DFT results

Q: What does r²SCAN+rVV10 with PBEsol's Born charges and ε∞ give for a rutile TiO<sub>2</sub> supercell (8 formula units) with 1 Al substituting for Ti and 1 F for O (SnO<sub>2</sub>-clamped (110) epitaxial film, most stable arrangement identified, space group P1, ideal rutile axis convention with a ≤ b, fixed-strain monodomain values at 0 K) (remark: this method missed its lab check; the cell is polar, so this may be a frozen ferroelectric's response; r2SCAN+rVV10 missed a lab check of how strain shifts anatase's soft mode; undoped rutile TiO2 comes out much too soft)?
A: The polarization induced by 1 MV/cm (normal to the film, in the softer sense) is 3.58 μC/cm² and the energy density stored at 1 MV/cm (normal to the film, in the softer sense) is 1.81 J/cm³.

Task: estimate the DFT (LDA) result for SrTiO<sub>3</sub> perovskite ((111) film at +3% biaxial strain, space group Cc, pseudocubic axes a ≤ b ≤ c, single domain at 0 K and fixed strain) (remark: the same calculation in r2SCAN+rVV10 missed its lab check; seems to include a switch that may be irreversible; the cell is polar, so this may be a frozen ferroelectric's response; r2SCAN+rVV10 missed a lab check of how strain shifts anatase's soft mode; omits the quantum motion that keeps real SrTiO3 non-polar).
Answer: polarization induced by 1 MV/cm (normal to the film, in the softer sense) 21.57 μC/cm² and energy density stored at 1 MV/cm (normal to the film, in the softer sense) 3.79 J/cm³

Q: What does DFT-PBEsol give for Al-doped rutile TiO<sub>2</sub> with 2 Al replacing Ti and 1 O vacancy per 8 formula units (lowest arrangement found, (101) film strained 50% of the way to the lattice of IrO2, space group P1, the ideal rutile cell's axes, single domain at 0 K and fixed strain) (remark: the same calculation in r2SCAN+rVV10 missed its lab check; r2SCAN+rVV10 missed a lab check of how strain shifts anatase's soft mode; undoped rutile TiO2 comes out much too soft)?
A: The polarization induced by 1 MV/cm (normal to the film, in the softer sense) is 6.03 μC/cm² and the energy density stored at 1 MV/cm (normal to the film, in the softer sense) is 3.00 J/cm³.

Task: estimate the DFT-PBEsol result for perovskite SrTiO3 with 3 Ba for Sr in 4 formula units (lowest arrangement found, (111) film at 0% biaxial strain, space group Pm, pseudocubic axes a ≤ b ≤ c, single domain at 0 K and fixed strain) (remark: the same calculation in r2SCAN+rVV10 missed its lab check; for one orientation of the dopants; seems to include a switch that may be irreversible; the cell is polar, so this may be a frozen ferroelectric's response; r2SCAN+rVV10 missed a lab check of how strain shifts anatase's soft mode; omits the quantum motion that keeps real SrTiO3 non-polar).
Answer: polarization induced by 1 MV/cm (normal to the film, in the softer sense) 24.96 μC/cm² and energy density stored at 1 MV/cm (normal to the film, in the softer sense) 4.13 J/cm³

Task: estimate the r²SCAN+rVV10 with PBEsol's Born charges and ε∞ result for Ga-doped rutile TiO<sub>2</sub> with 2 Ga replacing Ti and 1 O vacancy per 8 formula units (pseudomorphic (101) film on MoO<sub>2</sub>, lowest-energy arrangement identified, space group P1, parent rutile axes, single-domain constant-strain response at 0 K) (remark: this method missed its lab check; for one orientation of the dopants; r2SCAN+rVV10 missed a lab check of how strain shifts anatase's soft mode; undoped rutile TiO2 comes out much too soft).
Answer: polarization induced by 1 MV/cm (normal to the film, in the softer sense) 4.30 μC/cm² and energy density stored at 1 MV/cm (normal to the film, in the softer sense) 2.18 J/cm³

Task: estimate the r²SCAN+rVV10 with PBEsol's Born charges and ε∞ result for BaTiO<sub>3</sub> perovskite ((110) film at +2% biaxial strain, space group Cm, pseudocubic axes a ≤ b, single domain at 0 K and fixed strain) (remark: this method missed its lab check; the cell is polar, so this may be a frozen ferroelectric's response; r2SCAN+rVV10 missed a lab check of how strain shifts anatase's soft mode).
Answer: polarization induced by 1 MV/cm (normal to the film, in the softer sense) 3.60 μC/cm² and energy density stored at 1 MV/cm (normal to the film, in the softer sense) 1.80 J/cm³

Task: estimate the DFT (LDA) result for rutile TiO2 with 2 Al for Ti and 1 O vacancy in 8 formula units (lowest arrangement found, (001) film at +1% biaxial strain, space group Cm, the ideal rutile cell's axes a ≤ b, single domain at 0 K and fixed strain) (remark: the same calculation in r2SCAN+rVV10 missed its lab check; r2SCAN+rVV10 missed a lab check of how strain shifts anatase's soft mode; undoped rutile TiO2 comes out much too soft).
Answer: polarization induced by 1 MV/cm (normal to the film, in the softer sense) 6.26 μC/cm² and energy density stored at 1 MV/cm (normal to the film, in the softer sense) 3.13 J/cm³

Q: What does DFT (LDA) give for perovskite SrTiO<sub>3</sub> with 1 Sr replaced by Ba in a supercell of 4 formula units ((001) film clamped to the lattice of SrVO3, space group Cmm2, pseudocubic axes a ≤ b, single domain at 0 K and fixed strain) (remark: the same calculation in r2SCAN+rVV10 missed its lab check; for one orientation of the dopants; the cell is polar, so this may be a frozen ferroelectric's response; r2SCAN+rVV10 missed a lab check of how strain shifts anatase's soft mode; omits the quantum motion that keeps real SrTiO3 non-polar)?
A: The polarization induced by 1 MV/cm (normal to the film, in the softer sense) is 4.15 μC/cm² and the energy density stored at 1 MV/cm (normal to the film, in the softer sense) is 2.15 J/cm³.

Task: estimate the r²SCAN+rVV10 with PBEsol's Born charges and ε∞ result for rutile TiO2 with 1 Al for Ti and 1 Ta for Ti in 8 formula units (lowest arrangement found, (001) film at 0% biaxial strain, space group Cm, the ideal rutile cell's axes a ≤ b, single domain at 0 K and fixed strain) (remark: this method missed its lab check; the cell is polar, so this may be a frozen ferroelectric's response; r2SCAN+rVV10 missed a lab check of how strain shifts anatase's soft mode; undoped rutile TiO2 comes out much too soft).
Answer: polarization induced by 1 MV/cm (normal to the film, in the softer sense) 8.07 μC/cm² and energy density stored at 1 MV/cm (normal to the film, in the softer sense) 4.05 J/cm³

Task: estimate the DFT-PBEsol result for rutile TiO<sub>2</sub> codoped with 1 Al_Ti and 1 Ta_Ti per 8 f.u. (pseudomorphic (101) film on MoO<sub>2</sub>, lowest-energy arrangement identified, space group P1, parent rutile axes, single-domain constant-strain response at 0 K) (remark: the same calculation in r2SCAN+rVV10 missed its lab check; for one orientation of the dopants; r2SCAN+rVV10 missed a lab check of how strain shifts anatase's soft mode; undoped rutile TiO2 comes out much too soft).
Answer: polarization induced by 1 MV/cm (normal to the film, in the softer sense) 9.37 μC/cm² and energy density stored at 1 MV/cm (normal to the film, in the softer sense) 4.32 J/cm³

Q: What does DFT-PBEsol give for Al-doped rutile TiO<sub>2</sub> with 2 Al replacing Ti and 1 O vacancy per 16 formula units (lowest-energy configuration found, (110) film coherently strained to RuO<sub>2</sub>, space group Cm, ideal rutile axes with a ≤ b, single domain at 0 K and constant strain) (remark: the same calculation in r2SCAN+rVV10 missed its lab check; the rutile cell can't hold a distortion that may lower it; for one orientation of the dopants; the cell is polar, so this may be a frozen ferroelectric's response; r2SCAN+rVV10 missed a lab check of how strain shifts anatase's soft mode; undoped rutile TiO2 comes out much too soft)?
A: The polarization induced by 1 MV/cm (normal to the film, in the softer sense) is 5.62 μC/cm² and the energy density stored at 1 MV/cm (normal to the film, in the softer sense) is 2.82 J/cm³.

Task: estimate the r²SCAN+rVV10 with PBEsol's Born charges and ε∞ result for Sc-doped rutile TiO<sub>2</sub> with 2 Sc replacing Ti and 1 O vacancy per 8 formula units (lowest arrangement found, (110) film clamped to the lattice of IrO2, space group Imm2, the ideal rutile cell's axes a ≤ b, single domain at 0 K and fixed strain) (remark: this method missed its lab check; for one orientation of the dopants; r2SCAN+rVV10 missed a lab check of how strain shifts anatase's soft mode; undoped rutile TiO2 comes out much too soft).
Answer: polarization induced by 1 MV/cm (normal to the film, in the softer sense) 1.60 μC/cm² and energy density stored at 1 MV/cm (normal to the film, in the softer sense) 0.80 J/cm³

Q: What does DFT-PBEsol give for a rutile TiO<sub>2</sub> supercell (8 formula units) with 1 Ge substituting for Ti ((110) film with the in-plane lattice parameters of RuO<sub>2</sub>, Cm symmetry, ideal rutile axes ordered a ≤ b, one domain, cell shape and volume fixed, 0 K) (remark: the same calculation in r2SCAN+rVV10 missed its lab check; for one orientation of the dopants; seems to include a switch that may be irreversible; the cell is polar, so this may be a frozen ferroelectric's response; r2SCAN+rVV10 missed a lab check of how strain shifts anatase's soft mode; undoped rutile TiO2 comes out much too soft)?
A: The polarization induced by 1 MV/cm (normal to the film, in the softer sense) is 16.19 μC/cm² and the energy density stored at 1 MV/cm (normal to the film, in the softer sense) is 5.21 J/cm³.

Task: estimate the DFT (LDA) result for rutile TiO2 with 2 Al for Ti and 1 O vacancy in 16 formula units (lowest arrangement found, (101) film strained 50% of the way to the lattice of SnO2, space group P1, the ideal rutile cell's axes, single domain at 0 K and fixed strain) (remark: the same calculation in r2SCAN+rVV10 missed its lab check; the rutile cell can't hold a distortion that may lower it; for one orientation of the dopants; seems to include a switch that may be irreversible; the cell is polar, so this may be a frozen ferroelectric's response; r2SCAN+rVV10 missed a lab check of how strain shifts anatase's soft mode; undoped rutile TiO2 comes out much too soft).
Answer: polarization induced by 1 MV/cm (normal to the film, in the softer sense) 27.80 μC/cm² and energy density stored at 1 MV/cm (normal to the film, in the softer sense) 4.73 J/cm³

Q: What does DFT (LDA) give for perovskite SrTiO<sub>3</sub> with 1 Ti replaced by Zr in a supercell of 4 formula units ((001) film coherently strained to SrRuO<sub>3</sub>, space group P1, pseudocubic axes a ≤ b, single domain, 0 K, constant strain) (remark: the same calculation in r2SCAN+rVV10 missed its lab check; functionals give different space groups; for one orientation of the dopants; the cell is polar, so this may be a frozen ferroelectric's response; r2SCAN+rVV10 missed a lab check of how strain shifts anatase's soft mode; omits the quantum motion that keeps real SrTiO3 non-polar)?
A: The polarization induced by 1 MV/cm (normal to the film, in the softer sense) is 4.47 μC/cm² and the energy density stored at 1 MV/cm (normal to the film, in the softer sense) is 2.35 J/cm³.

Q: What does DFT-PBEsol give for rutile TiO2 with 2 Y for Ti and 1 O vacancy in 8 formula units (lowest arrangement found, (110) film clamped to the lattice of IrO2, space group Cm, the ideal rutile cell's axes a ≤ b, single domain at 0 K and fixed strain) (remark: the same calculation in r2SCAN+rVV10 missed its lab check; the rutile cell is partly reconstructed; functionals disagree on how polar it is; for one orientation of the dopants; the cell is polar, so this may be a frozen ferroelectric's response; r2SCAN+rVV10 missed a lab check of how strain shifts anatase's soft mode; undoped rutile TiO2 comes out much too soft)?
A: The polarization induced by 1 MV/cm (normal to the film, in the softer sense) is 1.34 μC/cm² and the energy density stored at 1 MV/cm (normal to the film, in the softer sense) is 0.67 J/cm³.

Task: estimate the DFT-PBEsol result for perovskite SrTiO3 ((001) film clamped to the lattice of LaNiO3, space group I4cm, pseudocubic axes a ≤ b, single domain at 0 K and fixed strain) (remark: the same calculation in r2SCAN+rVV10 missed its lab check; the cell is polar, so this may be a frozen ferroelectric's response; r2SCAN+rVV10 missed a lab check of how strain shifts anatase's soft mode; omits the quantum motion that keeps real SrTiO3 non-polar).
Answer: polarization induced by 1 MV/cm (normal to the film, in the softer sense) 4.32 μC/cm² and energy density stored at 1 MV/cm (normal to the film, in the softer sense) 2.26 J/cm³

Q: What does DFT-PBEsol give for rutile TiO2 with 1 Hf for Ti in 8 formula units ((110) film clamped to the lattice of RuO2, space group P1, the ideal rutile cell's axes a ≤ b, single domain at 0 K and fixed strain) (remark: the same calculation in r2SCAN+rVV10 missed its lab check; functionals disagree on how polar it is; for one orientation of the dopants; seems to include a switch that may be irreversible; the cell is polar, so this may be a frozen ferroelectric's response; r2SCAN+rVV10 missed a lab check of how strain shifts anatase's soft mode; undoped rutile TiO2 comes out much too soft)?
A: The polarization induced by 1 MV/cm (normal to the film, in the softer sense) is 34.58 μC/cm² and the energy density stored at 1 MV/cm (normal to the film, in the softer sense) is 7.67 J/cm³.

Task: estimate the DFT (LDA) result for Ga-doped rutile TiO<sub>2</sub> with 2 Ga replacing Ti and 1 O vacancy per 8 formula units (IrO<sub>2</sub>-clamped (110) epitaxial film, most stable arrangement identified, space group P1, ideal rutile axis convention with a ≤ b, fixed-strain monodomain values at 0 K) (remark: the same calculation in r2SCAN+rVV10 missed its lab check; for one orientation of the dopants; the cell is polar, so this may be a frozen ferroelectric's response; r2SCAN+rVV10 missed a lab check of how strain shifts anatase's soft mode; undoped rutile TiO2 comes out much too soft).
Answer: polarization induced by 1 MV/cm (normal to the film, in the softer sense) 8.14 μC/cm² and energy density stored at 1 MV/cm (normal to the film, in the softer sense) 4.47 J/cm³

Q: What does r²SCAN+rVV10 with PBEsol's Born charges and ε∞ give for TiO<sub>2</sub> (anatase, 8 f.u. cell, 1 Si in place of Ti) ((101) film biaxially strained by 0%, P-42m structure, indexed on the parent anatase cell, single domain, clamped at constant strain, 0 K) (remark: this method missed its lab check; r2SCAN+rVV10 missed a lab check of how strain shifts anatase's soft mode)?
A: The polarization induced by 1 MV/cm (normal to the film, in the softer sense) is 3.49 μC/cm² and the energy density stored at 1 MV/cm (normal to the film, in the softer sense) is 1.75 J/cm³.

Task: estimate the DFT-PBEsol result for the rutile phase of TiO<sub>2</sub> ((111) film clamped to the lattice of SnO2, space group Cc, the ideal rutile cell's axes a ≤ b, single domain at 0 K and fixed strain) (remark: the same calculation in r2SCAN+rVV10 missed its lab check; the cell is polar, so this may be a frozen ferroelectric's response; r2SCAN+rVV10 missed a lab check of how strain shifts anatase's soft mode; undoped rutile TiO2 comes out much too soft).
Answer: polarization induced by 1 MV/cm (normal to the film, in the softer sense) 12.19 μC/cm² and energy density stored at 1 MV/cm (normal to the film, in the softer sense) 6.53 J/cm³

Q: What does r²SCAN+rVV10 with PBEsol's Born charges and ε∞ give for perovskite SrTiO<sub>3</sub> with 1 Sr replaced by Ba in a supercell of 4 formula units ((111) film at +2% biaxial strain, space group Pm, pseudocubic axes a ≤ b ≤ c, single domain at 0 K and fixed strain) (remark: this method missed its lab check; for one orientation of the dopants; the cell is polar, so this may be a frozen ferroelectric's response; r2SCAN+rVV10 missed a lab check of how strain shifts anatase's soft mode; omits the quantum motion that keeps real SrTiO3 non-polar)?
A: The polarization induced by 1 MV/cm (normal to the film, in the softer sense) is 6.42 μC/cm² and the energy density stored at 1 MV/cm (normal to the film, in the softer sense) is 3.31 J/cm³.

Q: What does DFT (LDA) give for Al-doped rutile TiO<sub>2</sub> with 1 Al replacing Ti and 1 interstitial H per 8 formula units (pseudomorphic (101) film on SnO<sub>2</sub>, lowest-energy arrangement identified, space group P1, parent rutile axes, single-domain constant-strain response at 0 K) (remark: the same calculation in r2SCAN+rVV10 missed its lab check; for one orientation of the dopants; the cell is polar, so this may be a frozen ferroelectric's response; r2SCAN+rVV10 missed a lab check of how strain shifts anatase's soft mode; undoped rutile TiO2 comes out much too soft)?
A: The polarization induced by 1 MV/cm (normal to the film, in the softer sense) is 6.40 μC/cm² and the energy density stored at 1 MV/cm (normal to the film, in the softer sense) is 3.22 J/cm³.

Task: estimate the DFT-PBEsol result for perovskite SrTiO3 ((111) film clamped to the lattice of SrMoO3, space group Cc, pseudocubic axes a ≤ b ≤ c, single domain at 0 K and fixed strain) (remark: the same calculation in r2SCAN+rVV10 missed its lab check; functionals give different space groups; seems to include a switch that may be irreversible; the cell is polar, so this may be a frozen ferroelectric's response; r2SCAN+rVV10 missed a lab check of how strain shifts anatase's soft mode; omits the quantum motion that keeps real SrTiO3 non-polar).
Answer: polarization induced by 1 MV/cm (normal to the film, in the softer sense) 41.54 μC/cm² and energy density stored at 1 MV/cm (normal to the film, in the softer sense) 8.72 J/cm³

Q: What does DFT-PBEsol give for perovskite NaTaO3 ((001) film at +3% biaxial strain, space group Cc, pseudocubic axes a ≤ b, single domain at 0 K and fixed strain) (remark: the same calculation in r2SCAN+rVV10 missed its lab check; the cell is polar, so this may be a frozen ferroelectric's response; r2SCAN+rVV10 missed a lab check of how strain shifts anatase's soft mode; the soft mode is very sensitive to the pseudopotentials)?
A: The polarization induced by 1 MV/cm (normal to the film, in the softer sense) is 5.27 μC/cm² and the energy density stored at 1 MV/cm (normal to the film, in the softer sense) is 2.58 J/cm³.

Q: What does DFT (LDA) give for Mg-doped rutile TiO<sub>2</sub> with 1 Mg replacing Ti and 1 O vacancy per 8 formula units (pseudomorphic (101) film on IrO<sub>2</sub>, lowest-energy arrangement identified, space group P1, parent rutile axes, single-domain constant-strain response at 0 K) (remark: the same calculation in r2SCAN+rVV10 missed its lab check; for one orientation of the dopants; the cell is polar, so this may be a frozen ferroelectric's response; r2SCAN+rVV10 missed a lab check of how strain shifts anatase's soft mode; undoped rutile TiO2 comes out much too soft)?
A: The polarization induced by 1 MV/cm (normal to the film, in the softer sense) is 6.26 μC/cm² and the energy density stored at 1 MV/cm (normal to the film, in the softer sense) is 3.12 J/cm³.

Task: estimate the r²SCAN+rVV10 with PBEsol's Born charges and ε∞ result for SrTiO<sub>3</sub> perovskite ((110) film clamped to the lattice of SrRuO3, space group Cc, pseudocubic axes a ≤ b, single domain at 0 K and fixed strain) (remark: this method missed its lab check; functionals disagree on how polar it is; seems to include a switch that may be irreversible; the cell is polar, so this may be a frozen ferroelectric's response; its symmetry isn't settled; r2SCAN+rVV10 missed a lab check of how strain shifts anatase's soft mode; omits the quantum motion that keeps real SrTiO3 non-polar).
Answer: polarization induced by 1 MV/cm (normal to the film, in the softer sense) 35.76 μC/cm² and energy density stored at 1 MV/cm (normal to the film, in the softer sense) 5.66 J/cm³

Q: What does r²SCAN+rVV10 with PBEsol's Born charges and ε∞ give for anatase TiO2 with 1 Hf for Ti in 8 formula units ((101) film at +2% biaxial strain, space group P1, the ideal anatase cell's axes, single domain at 0 K and fixed strain) (remark: this method missed its lab check; the cell is polar, so this may be a frozen ferroelectric's response; r2SCAN+rVV10 missed a lab check of how strain shifts anatase's soft mode)?
A: The polarization induced by 1 MV/cm (normal to the film, in the softer sense) is 4.51 μC/cm² and the energy density stored at 1 MV/cm (normal to the film, in the softer sense) is 2.23 J/cm³.